formula & symmetry & functional & remark & energy of mixing from Na2TaNbO6 and Na2TaBiO6 in the P4/mmm structure [meV/atom] \\
\hline
BiNbTa2Na4O12 & No. 139 & MACE-MPA-0 (machine-learned potential) & doubtful: the cell and its end members may not have kept one structure & -3.618 \\